First-principles data

With r2SCAN, we obtain for near-interface O vacancy in Al2O3/Ge(001) (3.5 Å into the amorphous Al2O3 from interface 1, the upper (001) face of Ge against Al2O3, at a site bonded to 3 Al, Fermi level at the VBM of Ge, against O2 molecules) (remark: one site in one model; not checked against measurements) a formation energy (charge +1) of 6.19 eV and a formation energy (charge 0) of 6.66 eV.
With r2SCAN, we obtain for molecular O2 trapped interstitially in an amorphous In/Ga/Zn oxide, In:Ga:Zn = 2:1:3 (site adjoining a void, optimized at q = 0 to O2 of spin multiplicity 3, one O with a 2.63 Å bond to In, the other with no M–O bond) (remark: a learned potential made the glass; not checked against measurements, and a related check on crystals missed; one site in one model) a transition level below conduction band (0/-2) of 0.42 eV, a transition level below conduction band (0/-1) of 0.47 eV and a transition level below conduction band (-1/-2) of 0.38 eV.
Calculations on one Pb atom on free-standing monolayer h-BN with a single B vacancy whose 3 rim atoms are replaced by O (transition-state structure for through-plane migration across the sheet) with r2SCAN+rVV10 yield a shortest Pb-B distance of 2.48 Å and a deformation energy of the sheet of 8.58 eV.
Calculations on an O atom (neighbours Ga at 1.88 Å (which has 4 O), Zn at 1.92 Å (4 O), Zn at 1.95 Å (4 O)) in a-In–Ga–Zn–O with cation ratio In:Ga:Zn = 1:2:1 (non-defective cell, melt-quench realization 4, spectrum broadened by 1 eV, photon energies calibrated using the experimental ZnO peak) with r2SCAN with half a core hole (remark: not checked against measurements; a learned potential made the glass) yield a peak cross-section of the O K-edge absorption (1st of 2 peaks) of 1.10 Mb and a peak cross-section of the O K-edge absorption (2nd of 2 peaks) of 0.78 Mb.
Calculations on gaseous Sn(tBu) (name: (tert-butyl)tin) with binary-encounter-Bethe (BEB) theory on Hartree-Fock orbitals with an ωB97M-V threshold (remark: not checked against measurements) yield a total electron-impact ionization cross section at 8 eV of 0.513 Å², a total electron-impact ionization cross section at 10 eV of 1.61 Å², a total electron-impact ionization cross section at 12 eV of 2.58 Å², a total electron-impact ionization cross section at 15 eV of 4.24 Å², a total electron-impact ionization cross section at 20 eV of 7.69 Å² and a total electron-impact ionization cross section at 30 eV of 12.3 Å².
Calculations on Ru(acac)3(s) (molecular crystal, P21/c, Z = 4 (primitive cell), ordered model of the disordered structure) with rev-vdW-DF2 (remark: this method missed its lab check on differences between like compounds; this functional's sublimation energies depend on the pseudopotentials) yield a static sublimation energy (no vibrations) of 145.8 kJ/mol, a sublimation enthalpy at 298 K of 140.4 kJ/mol, an energy to separate the crystal into unrelaxed molecules of 154.0 kJ/mol and an energy change of a free molecule on relaxing from its shape in the crystal of -8.1 kJ/mol.
With r2SCAN+rVV10 with HSE06 band edges, we obtain for Hf_Sb in rhombohedral Sb2Te3 (dopant-favourable growth limit, (Δμ_Hf, Δμ_Sb) = (-2.5, 0) eV with respect to the elements) (remark: an unsure finite-size correction; not checked against measurements) a formation energy with Fermi level at valence band top (charge +1) of 0.31 eV and a formation energy with Fermi level in mid gap of 0.53 eV.
Calculations on Co on Hf's site in monoclinic HfO2 [P21/c] (net spin 5 μB at charge 0 and 4 μB at charge -1) with HISS (remark: the same atoms are lower as another defect; the host also self-traps holes; such values missed their lab check) yield a vertical photoionization energy (hole release from charge 0) of 2.86 eV.